r²SCAN run on RuCu3Ni2 [P3m1] finished: lowest Γ-point phonon frequency excluding acoustic modes (imaginary reported as negative) = 58.70 cm⁻¹
PBEsol run on AgGeSb [F-43m] finished: bulk elastic modulus = 77 GPa
rVV10 run on Sc3BiSe4Cl4 [#8] finished: volume per atom = 26.7 Å^3/atom
LDA run on Sr2SH2 [#139] finished: relative permittivity εr (electronic contribution, averaged over directions) = 4.865, zero-frequency electronic refractive index (directional average) = 2.206, birefringence Δn (ne − no) = 0.033
optB86b-vdW run on MgLa2ZrO6 [#146] (remark: doubtful) finished: volume per atom = 13.2 Å^3/atom
LDA run on PbZn3Hg2S5Se [#8] (remark: doubtful) finished: mh* (harmonic average over directions) = 0.575 m₀
PBEsol run on In3Ga2B2As7 [#160] finished: lowest Γ-point phonon frequency excluding acoustic modes (imaginary reported as negative) = 29.53 cm⁻¹
r²SCAN run on SnSiO4 [#17] finished: computed band gap = 3.51 eV
SG4 run on AlP [P42/mnm], -1.5% biaxial strain in the (100) plane finished: volume per atom = 21.0 Å^3/atom
PBEsol run on cubic ZnSe finished: computed band gap = 1.23 eV [observed: band gap = 2.6 eV (300 K)]
PBEsol run on SrFe2F6 [#162] finished: ΔHf = -2.51 eV atom⁻¹
SCAN run on Ti3CoIr2Al6 [#65] (remark: doubtful: it includes the strain energy of another functional's geometry) finished: ΔHf = -0.74 eV atom⁻¹